PBEsol on r2SCAN+rVV10 geometries gives a freestanding (011)-oriented Hf0.5Zr0.5O2 thin film 8 cation layers thick, cut from the ferroelectric orthorhombic Pca2_1 phase (polar axis c, Hf and Zr in alternate planes, at -1.5% biaxial strain, bare, faces named by its polarization as cut) (remark: not checked against measurements) a ΔE_bulk of the parent crystal at the same strain vs. the strain-free m-phase (P21/c) of 69.8 meV per cation.
DFT-r2SCAN gives the 11 O atoms (those within 4 Å of the defect) at interstitial H (charge -1; as H on metal; nearest metals Ga at 1.6 Å, Ga at 1.7 Å, Ga at 2.5 Å, Ga at 2.6 Å and Ga at 3.2 Å) in amorphous Ga2O3 (remark: not checked against measurements; a learned potential made the glass; usually not the lowest form at this charge; without the cell's charged background, about 0.2 eV higher per unit of positive charge) an initial-state ⟨EB(defect) − EB(no defect)⟩ for the O 1s level of the same atoms of -0.28 eV.
ωB97M-V/SMD//B3LYP-D4 with 12 explicit outer waters predicts that the aqueous half-reaction [MnCl3(H2O)3] + e⁻ ⇌ [MnCl3(H2O)2]⁻ + H2O (remark: the method's mean absolute error on like measurements is 0.19 V) has a standard reduction potential on the SHE scale of 1.41 V.
PW6B95-D3(BJ)//ωB97X-D3(BJ) gives the reactant complex of the gas-phase protolysis HfI4 + N2H4 → Hf(NH2NH)I3 + HI (singlet) (remark: not checked against measurements) an enthalpy at 298 K with respect to the infinitely separated reactants of -114.0 kJ/mol.
optB88-vdW//rev-vdW-DF2 gives Co(CO)3(NO) on Co(0001) (remark: the same calculation in rev-vdW-DF2 missed its lab check on binding energies; a ligand is bound by another atom than usual; some starts fell apart, so it may be short-lived) a harmonic-oscillator adsorption free energy at 10 Pa, 200 °C of -1.27 eV, a harmonic-oscillator adsorption free energy at 10 Pa, 300 °C of -0.95 eV and a harmonic-oscillator adsorption free energy at 10 Pa, 400 °C of -0.64 eV.
CCSD(T)//ωB97X-D3(BJ) gives the gas-phase dissociative electron attachment e⁻ + Si(vinyl)Cl3 → SiCl3 + C2H3⁻ (remark: not checked against measurements) a thermochemical threshold at 0 K of 3.66 eV.
DFT-r2SCAN gives an O atom (bonded to 3 Ga; 2.35 Å from the defect) at interstitial H (charge -1; as a hydroxyl; nearest metals Ga at 2.4 Å, Ga at 2.5 Å, Ga at 2.9 Å, In at 3.1 Å and Ga at 3.3 Å) in amorphous multicomponent oxide with In, Ga and Zn cations in a mole ratio of 1:4:1 (remark: not checked against measurements; a learned potential made the glass; metals trap two of the electrons, and in HSE06 such forms are almost never as stable as charge +1; without the cell's charged background, about 0.2 eV higher per unit of positive charge; with the core hole its sign may differ) an O 1s BE shift (initial state only) vs. mean O BE of the defect-free film of -0.82 eV and an O 1s BE shift (initial state only, same atom, defective minus pristine) of -0.06 eV.
RPBE gives Zr(i) in zirconium monosilicide (ZrSi) (No. 63) (remark: the same calculation in r2SCAN missed its lab check on diffusion in compounds; its lowest form is Zr on Si's site plus Si interstitial; a lower path may exist) a migration barrier along the a axis of 1.51 eV, an Ea for diffusion ∥ a, including the formation energy, stoichiometric material at 300 °C of 9.14 eV, a migration energy along a, referenced to the lowest-energy metastable state on the migration path of 0.48 eV, a b-axis migration barrier of 1.57 eV, a Qb (formation plus migration), stoichiometric composition at 300 °C of 9.20 eV and a b-direction migration barrier Em (reference: lowest metastable intermediate on the path) of 0.54 eV.
DFT (LDA) predicts that wz-AlN with a cation-site Er concentration of 41.7% (unstressed single-domain crystal, disorder represented by a single Al28Er20N48 quasirandom cell) (remark: not checked against measurements) has an e33 of 2.40 C/m², an e31 of -0.77 C/m², an e15 of -0.36 C/m² and an effective piezoelectric stress coefficient e31,f of a clamped film of -2.41 C/m².
PBEsol (partly with r2SCAN force constants) + T-matrix and Boltzmann transport predicts that Te(C) in 4H-carborundum (No. 186) (4H phase, carbon k position, q = +2, 1×10²⁶ defects/m³, no scattering by free electrons or holes) (remark: the same calculation in r2SCAN missed its lab check on dopants that give free carriers; the defect's scattering is probably a little low; from a small supercell, whose images affect the defect strongly) has an average defect scattering rate of 2 THz phonons from the force-constant difference alone of 0.12 ns⁻¹, an average defect scattering rate of 3 THz phonons from the force-constant difference alone of 0.69 ns⁻¹, an average defect scattering rate of 4 THz phonons from the force-constant difference alone of 3.2 ns⁻¹, an average defect scattering rate of 6 THz phonons from the force-constant difference alone of 52 ns⁻¹, an average defect scattering rate of 8 THz phonons from the force-constant difference alone of 140 ns⁻¹ and an average defect scattering rate of 12 THz phonons from the force-constant difference alone of 96 ns⁻¹.
ωB97M-V//r2SCAN+rVV10 with a CCSD(T) cluster correction predicts that the etch step (*O)2Si(OH)2 + HF(g) → (*O)SiF(OH)2 + *OH (HF breaking the Si-O back bond, with a neighbouring group of the surface as the proton's relay) on amorphous SiO2 (4.1 OH/nm²) (starting geometry around one Si atom: Si-O bonds of 1.60, 1.63, 1.64 and 1.64 Å, in a cell of 1.45 nm²) (remark: r2SCAN+rVV10 missed its lab check on barriers; one patch of a glass that a learned potential made; one site of one small amorphous model; the surface is metastable, as it has a lower form) has an activation energy from the adsorbed state of 2.19 eV, an energy of the TS referenced to the separated reactants of 1.59 eV and an energy barrier for the back reaction of 2.11 eV.
DFT-r2SCAN gives an O atom (bonded to 1 In and 3 Zn; 3.28 Å from the defect) at an O vacancy (charge 0; the missing O was bonded to 1 Ga and 3 Zn; nearest metals Zn at 1.4 Å, Zn at 1.6 Å, Zn at 2.0 Å, Ga at 2.5 Å and Zn at 2.9 Å) in amorphous multicomponent oxide with In, Ga and Zn cations in a mole ratio of 1:3:6 (remark: not checked against measurements; a learned potential made the glass; with the core hole its sign may differ) an O 1s BE shift (initial state only) vs. mean O BE of the defect-free film of -0.21 eV and an O 1s BE shift (initial state only, same atom, defective minus pristine) of -0.41 eV.